First-principles data

GaIn<sub>3</sub>P<sub>3</sub>Sb (Pm, No. 6), -0.5% uniaxial strain along [010] | DFT-PBEsol | cell length a 7.281 angstrom | unit-cell edge length b 4.157 angstrom | lattice constant c 7.319 angstrom | theoretical density 5.001 g/cc | nearest-neighbor distance averaged over all atoms 2.500 angstrom | smallest first-neighbour distance of phosphorus 2.407 angstrom
HfMo2N3 (C2/m), C2/m order with 50% unlike pairs | DFT-PBE | average volume per atom 11 Å^3/atom